Simulation summary

Formula, Symmetry, Case, Method, Remark, Result
RbMoBr6, R-3m, -, HSEsol, -, maximum atom-resolved spin moment 0.923 μ_B
antiperovskite Ti3InN, -, -, mBEEF, -, ΔHf -0.93 eV/atom
La2InO2, #139, "(001) in-plane biaxial strain of +1.6%, no out-of-plane cell relaxation", r²SCAN, -, average nearest-neighbor distance 2.676 Å; min. In–1NN distance 3.861 Å; maximum first-shell In–neighbour separation r_max 4.273 Å
Hf3PtS4Te4, #10, under biaxial strain of +2% in the (100) plane, LDA, -, D(E) averaged from about 0.4 eV below to about 0.4 eV above EF 0.283 states/eV per atom
TiMo2Pt2Al4, #21, P = 4 GPa, PBEsol, -, atomic volume 14.8 Å3/atom
SrPdAl2, P21/m, -, PET-OMat-S (machine-learned potential), -, Hill shear modulus 30.24 GPa; Young's modulus (Voigt–Reuss–Hill average) 76.76 GPa; largest normal-mode wavenumber at the simulation cell's Brillouin-zone center 300.2 cm⁻¹; Poisson's ratio (Voigt–Reuss–Hill average) 0.269; longitudinal sound speed in the polycrystalline material 4.572 km s⁻¹; isotropic aggregate VS 2.569 km s⁻¹
Hf4PtPd, #123, under biaxial strain of +1.5% in the (001) plane, HSE06, -, calculated electronic band gap 0.00 eV
BaAu, #221, -, r²SCAN+D3(BJ), doubtful: it includes the strain energy of another functional's geometry, energy relative to the Pnma phase 16.62 meV atom⁻¹
CrAg3, #221, -, LDA, -, magnetic moment per atom 1.10 μ_B/atom
Mg2ZnBN3, #194, -, PET-OMat-S (machine-learned potential), -, bulk modulus B 109 GPa
Ru4IrCoSi2, P-4m2, -, PBEsol, -, ρ_calc 11.32 g/cm3; average nearest-neighbor distance 2.463 Å; unit-cell parameter a 4.421 Å; cell length c 5.341 Å; average distance from the Ru site to the atoms in its nearest-neighbour shell 2.700 Å
defect chalcopyrite HgGa2Se4, I-4, +1% uniaxial strain along [001], LDA, -, average electron effective mass 0.10 m₀